Simulation summary

With CCSD(T)//ωB97X-D3(BJ), we obtain for the gas-phase dissociative ionization e⁻ + AlHMeCl → AlHMe⁺ + Cl + 2 e⁻ (remark: not checked against measurements) a thermochemical threshold energy at 0 K of 11.81 eV.
Calculations on an O atom (bonded to 4 In; 3.82 Å from the defect) at interstitial H (charge -1; as a hydroxyl; nearest metals Zn at 2.4 Å, Ga at 2.5 Å, In at 2.5 Å, In at 2.8 Å and Ga at 3.2 Å) in reduced-density amorphous InGaZnO4 (ρ = 5.53 g cm⁻³) with r²SCAN (remark: not checked against measurements; a learned potential made the glass; metals trap two of the electrons, and in HSE06 such forms are almost never as stable as charge +1; includes a lasting rearrangement of the glass; without the cell's charged background, about 0.2 eV higher per unit of positive charge; with the core hole its sign may differ) yield an initial-state O 1s binding-energy shift (relative to its element's mean in the defect-free film) of -0.06 eV and an initial-state O 1s binding-energy shift (relative to the same atom without the defect) of 0.10 eV.
With r2SCAN+rVV10, we obtain for a surface Ru atom (bonded to 9 Ru, and to O of the adsorbate; level with the adsorbate-free surface's top heavy atom; one of 3 alike) beside the adsorbed product of the step H2O → OH* + H* (H2O dissociates at a bond to H) on pristine Ru(0001) (areal coverage of 0.99 per square nanometer) (remark: the product may have lower forms) a shortest bond length Ru-Ru of 2.59 Å, a longest bond length Ru-Ru of 2.73 Å and a bond length Ru-O (to the adsorbate) of 2.17 Å.
Calculations on the EI fragmentation Mo(CO)(PF3) + e⁻ → [PF3]⁺ + Mo(CO) + 2e⁻ (gas phase) with ωB97M-V//ωB97X-D3(BJ) (remark: not checked against measurements; a ground state's spin is unsure) yield a thermochemical threshold energy at 0 K of 12.85 eV.
Calculations on an ordered monolayer of the carboxylic acid C19H38O2 (R-COOH → RCOO* + ½ H2, R = octadecyl) on pristine Mo(110) (1-molecule cell, 4.77 molecules/nm²) with r2SCAN+rVV10 on rev-vdW-DF2 geometries (remark: this kind of calculation missed its lab check; such changes were mostly too negative; a carboxylate has bent over, and binds through its carbon too) yield a change in work function on coating of -0.92 eV.
Calculations on the reaction AlCpCl2* → AlCpCl* + Cl* on Al-terminated γ-TiAl(110) with r2SCAN+rVV10//rev-vdW-DF2 (remark: this method puts whole depositions too far uphill; the slab's lower magnetic state isn't used) yield a reaction energy (each species adsorbed separately) of 0.19 eV.
Calculations on the aqueous SiH2(GeH3)-GeH3 + HF2⁻ reaction (Si–Ge cleavage, SiGe cluster model) (associative attack at 1 molar etchant, with 3 more water molecules included explicitly) with PBE0-D3(BJ)/SMD//B3LYP-D4 (remark: this method missed its lab check) yield a Gibbs energy of the reactant complex relative to the separated reactants (25 °C) of 30.0 kJ/mol, a Gibbs energy of the first transition state relative to the separated reactants (Si-F forms, 25 °C) of 61.9 kJ/mol, a Gibbs energy of the first intermediate relative to the separated reactants (adduct, 25 °C) of 59.6 kJ/mol, a Gibbs energy of the second intermediate relative to the separated reactants (with the bond broken and a new group on the center, 25 °C) of 85.0 kJ/mol, a Gibbs energy of the third transition state relative to the separated reactants (Si-F forms and H transfer, 25 °C) of 87.6 kJ/mol and a Gibbs energy of the third intermediate relative to the separated reactants (with the bond broken and a new group on the center, 25 °C) of 85.6 kJ/mol.
With optB88-vdW//r2SCAN+rVV10, we obtain for the reaction RuCpEt(CO)2 → Ru(C5H5)Et(CO)* + CO (RuCpEt(CO)2 = dicarbonyl(cyclopentadienyl)(ethyl)ruthenium) on methylated a-SiO2 representing SiOCH, with surface densities of 2.8 nm⁻² for Si-CH3 and 1.4 nm⁻² for OH (surface cell area 1.45 nm²) (remark: r2SCAN+rVV10 missed its lab check on barriers; one patch of a glass that a learned potential made; the slab may have a lower form) an activation barrier (from the adsorbed state) of 2.10 eV and a transition-state energy (relative to the separated reactants) of 1.11 eV.
Calculations on gaseous CuCp(NMe3) (name: (cyclopentadienyl)(trimethylamine)copper) with PBE0-D3(BJ)//ωB97X-D3(BJ) (remark: not checked against measurements; the ion is at best metastable; a dipole-bound anion wouldn't show in this basis) yield an adiabatic electron affinity (the anion is in loosely held pieces) of -0.50 eV.
Calculations on a pseudomorphic Mo overlayer on clean cubic TaN(100) (2-ML overlayer) with r2SCAN+rVV10 (remark: includes a change of the substrate itself; a soft, vacancy-free slab, unlike the real crystal; the slab's layers can slide, which moves energies by 0.2 eV) yield a work function of 4.01 eV, a shortest distance from the first layer to substrate N of 2.19 Å, a Bader charge per atom of the first layer of 0.06 e, a magnitude of the top layer's Hirshfeld spin moment per atom of 0.00 μB and a top layer's d-band centre relative to the Fermi level of 0.03 eV.
Calculations on a Si dangling-bond defect (one Ge, one O and one Si neighbor) after Br addition near the boundary between HfO2/SiO2 and Si0.75Ge0.25(001) strained to the Si lattice parameter (interface 1 (upper (001) face of Si0.75Ge0.25 under SiO2), 0.6 Å into Si0.75Ge0.25) with r²SCAN (remark: one site in one model; shallow levels aren't counted; a lower structure may be missing) yield a stable charge across the gap of Si0.75Ge0.25 of 0.00 e.
Calculations on Ir(CH2CHCH2)3* + O* → Ir(CH2CHCH2)2(CH2CCH2)* + OH* on Ir(211) with r2SCAN+rVV10//rev-vdW-DF2 (remark: the same calculation in rev-vdW-DF2 missed its lab check; a much lower path may exist) yield an activation barrier from the separately adsorbed reactants of 2.72 eV.
With PBEsol+SOC + Landauer transport, we obtain for the Σ9 (7 7 10)/(-1 -1 14)[1-10] asymmetric tilt grain boundary in bcc W (remark: the same calculation in r2SCAN missed its lab check) a specific resistance of 1.81 fΩ m², a mean electron reflection probability (incident from the (7 7 10) grain) of 58.4 %, a mean electron reflection probability (incident from the (-1 -1 14) grain) of 59.8 % and a Landauer conductance per area of 0.3274 ×10¹⁵ S/m².
Calculations on adsorbed TaBr5 on Al-terminated Al3Ta(110) with optB88-vdW//rev-vdW-DF2 (remark: the same calculation in rev-vdW-DF2 missed its lab check on binding energies) yield a harmonic free energy of adsorption at 10 Pa (200 °C) of -0.98 eV, a harmonic free energy of adsorption at 10 Pa (300 °C) of -0.71 eV and a harmonic free energy of adsorption at 10 Pa (400 °C) of -0.44 eV.
With PBE0-D3(BJ) on r2SCAN+rVV10 geometries, we obtain for the reaction Si-C + H2 → Si-H + H-C of one molecule with one Si-C bond in amorphous SiBCN with 8% H (modelled as Si28B24N54C8H10) (at one 1.82 Å bond picked for a low transition state, with the attacked Si bonded to 3 N and 1 C, and the leaving C to 1 B and 2 Si at angles of 106° and 133° to the bond) (remark: the glass is a bond-switching model; this glass's gap and easiest reactions may be those of defects) a computed gap of the cell at Γ (before the molecule comes) of 3.95 eV and a computed gap of the cell at Γ (with the molecule beside it, before it reacts) of 3.96 eV.
With vdW-DF2, we obtain for octafluorocyclobutane adsorbed on bare NiAl(110) (non-dissociative adsorption, θ = 1.08 nm⁻²) (remark: the same calculation in r2SCAN+rVV10 missed its lab check) an adsorption energy (negative if bound) of -0.30 eV.
Calculations on SiMe3Cl adsorbed on hydroxylated anatase TiO2(001), with 4.7 terminal OH per nm² (non-dissociative adsorption, θ = 0.78 nm⁻²) with r2SCAN+rVV10 (remark: the real surface's reconstruction is left out) yield a net Bader charge on the adsorbate of 0.03 e and a vacuum level shift on adsorption of -0.20 eV.
With r2SCAN+rVV10, we obtain for t-phase HfO2 (P42/nmc) doped with 3.12% Al (cation-site basis) and 1.56% F (anion-site basis) (zero pressure, one Hf31AlO63F SQS) (remark: the tetragonal cell is distorted, and is tetragonal only on average) a volume per cation site of 33.21 Å³.
Calculations on PH3* on the Mo/N-terminated β-Mo2N(001) surface with r2SCAN+rVV10//rev-vdW-DF2 (remark: the same calculation in rev-vdW-DF2 missed its lab check) yield an adsorption energy (negative if bound) of -1.37 eV.
With r²SCAN, we obtain for an In atom (neighbours O at 2.15, 2.18, 2.23, 2.24, 2.27 and 2.36 Å; nearest metal Ga at 3.22 Å; 2.99 Å from the defect) at interstitial H (charge +1; as a hydroxyl; nearest metals In at 2.6 Å, In at 2.7 Å, In at 2.8 Å, In at 2.9 Å and In at 3.0 Å) in amorphous In-Ga oxide (In:Ga = 3:1) (remark: such values missed their lab check, which had only other elements; a learned potential made the glass; includes a lasting rearrangement of the glass) a quadrupole coupling C_Q of ¹¹⁵In of 213 MHz and a field-gradient asymmetry η of 0.28.
Calculations on polar orthorhombic (Pca2_1) Hf0.5Zr0.5O2, Y on 6.25% of cation sites, Ce on 3.12% of cation sites, compensating O vacancies on 1.56% of O sites (zero pressure, one Zr15Hf14Y2CeO63 SQS) with r2SCAN+rVV10 yield an effective coordination number of Y of 6.8, a mean bond length of Y of 2.279 Å, an effective coordination number of Hf of 6.7, a mean bond length of Hf of 2.130 Å, an effective coordination number of Zr of 6.6 and a mean bond length of Zr of 2.144 Å.
Calculations on an Ag-on-Ga substitution in β-gallium oxide (space group C2/m) (6-fold O-coordinated Ga site, mean distance 2.00 Å, total magnetic moment 1 μB for q = -1 and 0 μB for q = -2) with DD-r2SCAN (remark: the host also self-traps holes; such values missed their lab check) yield an emission width at 0 K (hole capture at charge -2) of 0.51 eV.
Calculations on O_i defect in amorphous In-Ga-Zn oxide, cation ratio In:Ga:Zn = 5:1:6 (at a site where it rests at charge 0 as a peroxide ion, with O bonded to Zn at 1.97 Å, Zn at 1.99 Å, and O bonded to In at 2.15 Å, In at 2.24 Å) with r²SCAN (remark: a learned potential made the glass; not checked against measurements, and a related check on crystals missed; a single hole may be bound too weakly; one site in one model) yield an effective correlation energy U of -0.52 eV.
With HSE06, we obtain for complex of one oxygen vacancy and 2 fluorine atoms near the a-Al2O3/a-InGaZnO4 interface (0.7 Å deep in a-InGaZnO4, measured from interface 2) (remark: one site in one model; a lower structure may be missing; not checked against measurements) a binding energy (positive if bound) relative to 2 separate atoms of interstitial F 6.3 Å into the amorphous InGaZnO4 (Fermi level at the VBM of amorphous InGaZnO4) of -0.07 eV and a binding energy (positive if bound) relative to 2 separate atoms of interstitial F 6.3 Å into the amorphous InGaZnO4 (Fermi level at mid-gap of amorphous InGaZnO4) of 2.55 eV.